Simulation summary

We ran HSE06 on a slab cut parallel to the (110) plane of ZrTiCoPd (about 8 Å thick (on the ordered crystal's own axes), with Fe for the outermost Co) and found that its WF is 3.89 eV.

When HfZrMo4O16 (space group C2, monoclinic) is calculated with HLE17, the me* is 1.81 m_0.

When the Ti_Mo^0 defect (site 4 of 4) in TiNbMo6 (space group Amm2, orthorhombic) (32-atom cell) is calculated with HSE06, the near-Fermi-level density of states (DOS, window half-width ≈ 0.4 eV) is 0.578 states/eV per atom.

We ran r²SCAN on the S_i^0 defect in BaCuAsS4 (space group I-4, tetragonal) (28-atom cell) and found that its maximum atomic displacement in the host lattice is 1.762 Å.

When the (11-20) surface of Nb4CuGaC2 (space group P-6m2, hexagonal) (4.7 Å film) is calculated with HSE06, the near-Fermi-level density of states (DOS, window half-width ≈ 0.2 eV) is 0.354 states/eV per atom.

When the (1 1 0) surface of BaAg2Sb2 (space group P4/nmm, tetragonal) (4.8 Å film) is calculated with MS0, the near-Fermi-level density of states (DOS, window half-width ≈ 0.2 eV) is 0.420 states/eV per atom.

When a slab cut parallel to the (100) plane of CaAu2Si2 (about 11 Å thick, with Ag for the outermost Au) is calculated with HSE06, the WF is 4.27 eV.

We ran PBEsol on Ti2MnF9 (space group P-3m1, trigonal) and found that its near-Fermi-level density of states (DOS, window half-width ≈ 0.4 eV) is 0.432 states/eV per atom, its spin polarization around the Fermi energy is 72.42 %, its Voigt–Reuss–Hill shear modulus is 33.97 GPa, its E_VRH is 90.55 GPa, its single-crystal elastic constant C11 is 134.3 GPa and its single-crystal elastic constant C12 is 55.66 GPa.

When the (11-20) surface of Ti2Ni3Cu (space group P-3m1) (4.1 Å film) is calculated with r²SCAN, the near-Fermi-level density of states (DOS, window half-width ≈ 0.2 eV) is 0.897 states/eV per atom.

When Ga6P5Sb (space group Cm) is calculated with HSE06, the calculated widest gap in the density of states around EF is 1.143 eV and the calculated energy gap between occupied and unoccupied states is 1.143 eV.

We ran r2SCAN+SOC on the V_Ru^0 defect (site 1 of 3) in Ru3IrCu2Al6 (space group P4mm, tetragonal) (48-atom cell) and found that its near-Fermi-level density of states (DOS, window half-width ≈ 0.4 eV) is 0.368 states/eV per atom.

We ran vdW-DF-C09 on the Ag_Pb defect (site 5 of 6) in Pb6S2Se3Te (space group Pm, monoclinic) (1 in 12) (remark: doubtful: it includes the strain energy of another functional's geometry) and found that its substitutional energy is 1.86 eV.

We ran PET-OMAD-S+D3(BJ) (machine-learned potential) on an ultrathin sheet of Zn2In2S5 (space group R3m, rhombohedral) (1 layer) and found that its energy of cleavage is 0.96 J m-2.

We ran MS2 on NbBC (space group P-6m2, hexagonal) and found that its near-Fermi-level density of states (DOS, window half-width ≈ 0.4 eV) is 0.353 states/eV per atom.

When the As_N defect (next to 3 Hf and 3 Sc) in Sc3Hf2N4 (space group C2/m, monoclinic) (1 in 12) is calculated with r²SCAN, the lattice parameter a is 10.72 Å, the b is 3.283 Å, the c-axis lattice parameter is 7.986 Å, the average distance from the impurity site to the 6 nearest atoms is 2.472 Å and the lattice volume change on a per-atom basis is 5.271 %.

When HgZn3S3Se (space group R3m, rhombohedral) is calculated with PET-MAD-S 1.6+D3(BJ) (machine-learned potential) (remark: without LO-TO splitting), the highest phonon wavenumber at q = 0 (without LO–TO splitting) is 339 1/cm.

When V3Ni2 (space group Fmmm) is calculated with SOGGA, the average volume per atom is 11.7 Å³ per atom.

We ran HISS on an ultrathin sheet of ScBi2SbTe6 (space group Pm, monoclinic) (2 layers) (remark: doubtful) and found that its me* is 0.25 m_0.

When an ultrathin sheet of Sb3AsSe6 (space group P2_1/m, monoclinic) (2 layers) is calculated with r2SCAN+D3(BJ), the IP is 5.04 eV.

We ran PBEsol+U on the Pb_Ni defect in monoclinic NiWO4 (1 in 4) (remark: not the ground state) and found that its total magnetic moment per cell is 6 μ_B and its largest on-site spin moment is 1.790 μ_B.

When Ge2Te3 (space group P-31m) is calculated with LDA, the average volume per atom is 27.8 Å³ per atom.

When the Hf_Nb defect (site 2 of 2) in Ta3Nb2Mo2P7 (space group P3m1, trigonal) (1 in 6) is calculated with BEEF-vdW, the near-Fermi-level density of states (DOS, window half-width ≈ 0.4 eV) is 0.354 states/eV per atom.

When the Si_i^0 defect in La3Pt2Si4 (space group C2/m, monoclinic) (27-atom cell, from the pure elements) is calculated with WC (remark: doubtful: it includes the strain energy of another functional's geometry), the formation energy is 1.01 eV.

When the Se_F defect in RbH2OF (space group Pnma, orthorhombic) (1 in 8) is calculated with HSE06, the substitutional energy is 5.15 eV.